Computed values

Crystal	System	Functional	Remark	Result
hydroxylated hexagonal La2O3(0001), with 10.0 OH per nm²	reaction aniline → NHPh* + H* (by N-H scission), 1.20 nm² cell, gas at 10 Pa	transition-state theory on ωB97M-V//r2SCAN+rVV10	r2SCAN+rVV10 missed its lab check on sticking probabilities; includes a rearrangement of the surface; the product can fall back, so it assumes a further step that takes 1 s; the product is barely a minimum; the slab has a lower form; the surface has many forms, and lower ones may exist; with estimated vibrations	common logarithm of the net per-site reaction rate in s⁻¹ at 150 °C, competition from other reactions ignored -6.3; common logarithm of the net per-site reaction rate in s⁻¹ at 250 °C, competition from other reactions ignored -7.7; common logarithm of the net per-site reaction rate in s⁻¹ at 350 °C, competition from other reactions ignored -8.8; common logarithm of the net per-site reaction rate in s⁻¹ at 450 °C, competition from other reactions ignored -9.5
clean NiAl(110)	reaction Hf(NMe2)4 → Hf(NMe2)3* + NMe2* (Hf(NMe2)4 = tetrakis(dimethylamido)hafnium) at a full inhibitor layer of aniline (bound by aniline → C6H6N* + ½ H2; 4.3 per nm²), 0.92 nm² supercell, gas pressure 10 Pa	transition-state theory on optB88-vdW//r2SCAN+rVV10	not checked against measurements; from a constrained structure, not a true saddle; its electronic state is in doubt; the final products' energy is unknown; the inhibitors move aside, over an unknown barrier; with estimated vibrations	common logarithm of the net per-site reaction rate in s⁻¹ at 150 °C, competition from other reactions ignored -53.8; common logarithm of the net per-site reaction rate in s⁻¹ at 250 °C, competition from other reactions ignored -44.8; common logarithm of the net per-site reaction rate in s⁻¹ at 350 °C, competition from other reactions ignored -38.7
amorphous SiO2 with 4.1×10¹⁴ OH/cm²	reaction O-[C3H9Si]* + SiH2(NEt2)2 → O-SiH2(NEt2)* + [C3H9Si]NEt2 (SiH2(NEt2)2 = bis(diethylamino)silane) at a full inhibitor layer of (dimethylamino)trimethylsilane (bound by SiMe3(NMe2) + H* → SiC3H9* + C2H7N; 2.8 per nm²), less one molecule per cell,, 1.45 nm² supercell, gas pressure 10 Pa	transition-state theory on HSE06-D3(BJ)//r2SCAN+rVV10	not checked against measurements; from a constrained structure, not a true saddle; one patch of a glass that a learned potential made; the slab has a lower form; with estimated vibrations	common logarithm of the net per-site reaction rate in s⁻¹ at 150 °C, competition from other reactions ignored -22.3; common logarithm of the net per-site reaction rate in s⁻¹ at 250 °C, competition from other reactions ignored -18.8; common logarithm of the net per-site reaction rate in s⁻¹ at 350 °C, competition from other reactions ignored -16.4
bare Ru(0001)	reaction RuO4 → RuO3* + O* at a full inhibitor layer of methanesulfonic acid (bound by MeSO3H → CH3SO3* + ½ H2; 5.7 per nm²), less one molecule per cell,, 1.57 nm² cell, gas at 10 Pa	transition-state theory on rev-vdW-DF2//r2SCAN+rVV10	not checked against measurements; from a constrained structure, not a true saddle; its electronic state is in doubt; the inhibitors move aside, over an unknown barrier; the product can fall back, so it assumes a further step that takes 1 s; with estimated vibrations	common logarithm of the net per-site reaction rate in s⁻¹ at 150 °C, competition from other reactions ignored -0.8; common logarithm of the net per-site reaction rate in s⁻¹ at 250 °C, competition from other reactions ignored -0.6; common logarithm of the net per-site reaction rate in s⁻¹ at 350 °C, competition from other reactions ignored -0.4
amorphous Si3N4 with 4.3 NH2 and 4.3 NH per nm²	reaction [C4H7O2]* + HfCp(NMe2)3 → NMe2* + [C4H7O2]Hf(C5H5)(NMe2)2 (HfCp(NMe2)3 = (cyclopentadienyl)tris(dimethylamido)hafnium) at a full inhibitor layer of butanoic acid (bound by nPrCOOH + NH2* → C4H7O2* + NH3; 4.3 per nm²), 1.16 nm² cell, gas at 10 Pa	transition-state theory on HSE06-D3(BJ)//r2SCAN+rVV10	not checked against measurements; from a constrained structure, not a true saddle; its edge-sharing tetrahedra may be unusually reactive; one patch of a glass that a learned potential made; the final products' energy is unknown; the slab has a lower form; with estimated vibrations	common logarithm of the net per-site reaction rate in s⁻¹ at 150 °C, competition from other reactions ignored -78.7; common logarithm of the net per-site reaction rate in s⁻¹ at 250 °C, competition from other reactions ignored -64.5; common logarithm of the net per-site reaction rate in s⁻¹ at 350 °C, competition from other reactions ignored -54.8
amorphous Al2O3 with 7.2×10¹⁴ OH/cm²	reaction [C6H6N]* + MoOF4 → F* + [C6H6N]MoOF3 at a full inhibitor layer of aniline (bound by aniline + OH* → C6H6N* + H2O; 4.5 per nm²), less one molecule per cell,, 1.11 nm² supercell, gas pressure 10 Pa	transition-state theory on optB88-vdW//r2SCAN+rVV10	not checked against measurements; from a constrained structure, not a true saddle; in the adsorbed product the ligand only bridges to the surface; its electronic state is in doubt; one patch of a glass that a learned potential made; the slab has a lower form; with estimated vibrations	common logarithm of the net per-site reaction rate in s⁻¹ at 250 °C, competition from other reactions ignored 1.5; common logarithm of the net per-site reaction rate in s⁻¹ at 400 °C, competition from other reactions ignored 1.0; common logarithm of the net per-site reaction rate in s⁻¹ at 550 °C, competition from other reactions ignored 0.7
amorphous HfO2 with 6.7×10¹⁴ OH/cm²	reaction Hf(NMe2)4 → HfC8H24N4(H)* (in which the surface's O-H bond parts, with what it took from the surface in brackets; Hf(NMe2)4 = tetrakis(dimethylamido)hafnium) at a full inhibitor layer of hexanethiol (bound by HexSH + OH* → C6H13S* + H2O; 4.2 per nm²), 1.19 nm² supercell, gas pressure 10 Pa	transition-state theory on optB88-vdW//r2SCAN+rVV10	not checked against measurements; one patch of a glass that a learned potential made; other bonds change too; the product can fall back, so it assumes a further step that takes 1 s; with estimated vibrations	common logarithm of the net per-site reaction rate in s⁻¹ at 150 °C, competition from other reactions ignored -19.2; common logarithm of the net per-site reaction rate in s⁻¹ at 250 °C, competition from other reactions ignored -17.3; common logarithm of the net per-site reaction rate in s⁻¹ at 350 °C, competition from other reactions ignored -17.5
disordered RuO2 on Ru(0001) with an OH density of 3.8 nm⁻² (ruthenium native-oxide model)	reaction Ru(EtCp)2 → C14H17Ru* + H* (by C-H scission, on the surface's metal atoms; Ru(EtCp)2 = bis(ethylcyclopentadienyl)ruthenium) at a full inhibitor layer of (dimethylamino)trimethylsilane (bound by SiMe3(NMe2) + H* → SiC3H9* + C2H7N; 2.5 per nm²), less one molecule per cell,, 1.57 nm² supercell, gas pressure 10 Pa	transition-state theory on rev-vdW-DF2//r2SCAN+rVV10	not checked against measurements; from a constrained structure, not a true saddle; its electronic state is in doubt; one patch of a glass that a learned potential made; other bonds change too; the product can fall back, so it assumes a further step that takes 1 s; with estimated vibrations	common logarithm of the net per-site reaction rate in s⁻¹ at 150 °C, competition from other reactions ignored -15.6; common logarithm of the net per-site reaction rate in s⁻¹ at 250 °C, competition from other reactions ignored -15.5; common logarithm of the net per-site reaction rate in s⁻¹ at 350 °C, competition from other reactions ignored -15.5
amorphous TiO2 with 4.1×10¹⁴ OH/cm²	reaction O-H* + Ru(tmm)(CO)3 → O-Ru(CO)3(tmm·H)* (Ru(tmm)(CO)3 = tricarbonyl(trimethylenemethane)ruthenium) at a full inhibitor layer of trimethoxy(propyl)silane (bound by Si(nPr)(OMe)3 + H* → SiC5H13O2* + CH4O; 2.0 per nm²), 1.46 nm² supercell, gas pressure 10 Pa	transition-state theory on ωB97M-V//r2SCAN+rVV10	not checked against measurements; one patch of a glass that a learned potential made; the product can fall back, so it assumes a further step that takes 1 s; with estimated vibrations	common logarithm of the net per-site reaction rate in s⁻¹ at 150 °C, competition from other reactions ignored -18.0; common logarithm of the net per-site reaction rate in s⁻¹ at 250 °C, competition from other reactions ignored -14.7; common logarithm of the net per-site reaction rate in s⁻¹ at 350 °C, competition from other reactions ignored -13.5
pristine Cu(111)	reaction Hf(NO3)4 → HfN4O12* (with its ring open) at a full inhibitor layer of aniline (bound by aniline → C6H6N* + ½ H2; 5.4 per nm²), 1.48 nm² supercell, gas pressure 10 Pa	transition-state theory on rev-vdW-DF2//r2SCAN+rVV10	not checked against measurements; a surface atom is drawn up, over an unknown barrier; an unconfirmed saddle; its electronic state is in doubt; the product can fall back, so it assumes a further step that takes 1 s; with estimated vibrations	common logarithm of the net per-site reaction rate in s⁻¹ at 150 °C, competition from other reactions ignored -15.5; common logarithm of the net per-site reaction rate in s⁻¹ at 250 °C, competition from other reactions ignored -15.2; common logarithm of the net per-site reaction rate in s⁻¹ at 350 °C, competition from other reactions ignored -15.0
chlorine-passivated Si0.5Ge0.5(100)-(2×1) surface with a single Cl on every dimer atom	reaction Cl* + Si2H6 → H* + SiH2(SiH3)Cl, 1.22 nm² supercell, gas pressure 10 Pa	transition-state theory on optB88-vdW//r2SCAN+rVV10	r2SCAN+rVV10 missed its lab check on sticking probabilities; a lower path may exist; a lower, reacted state exists; one random arrangement of the alloy	common logarithm of the net per-site reaction rate in s⁻¹ at 150 °C, competition from other reactions ignored -12.4; common logarithm of the net per-site reaction rate in s⁻¹ at 250 °C, competition from other reactions ignored -9.9; common logarithm of the net per-site reaction rate in s⁻¹ at 350 °C, competition from other reactions ignored -8.2; common logarithm of the net per-site reaction rate in s⁻¹ at 450 °C, competition from other reactions ignored -7.0
amorphous Si2N2O with 1.7 NH2, 3.4 OH and 3.4 NH per nm²	reaction O-H* + HfCl4 → O-HfCl3* + HCl at a full inhibitor layer of (dimethylamino)trimethylsilane (bound by SiMe3(NMe2) + H* → SiC3H9* + C2H7N; 2.5 per nm²), 1.18 nm² cell, gas at 10 Pa	transition-state theory on ωB97M-V//r2SCAN+rVV10	not checked against measurements; from a constrained structure, not a true saddle; its edge-sharing tetrahedra may be unusually reactive; one patch of a glass that a learned potential made; the slab has a lower form; with estimated vibrations	common logarithm of the net per-site reaction rate in s⁻¹ at 150 °C, competition from other reactions ignored -19.8; common logarithm of the net per-site reaction rate in s⁻¹ at 250 °C, competition from other reactions ignored -16.3; common logarithm of the net per-site reaction rate in s⁻¹ at 350 °C, competition from other reactions ignored -13.9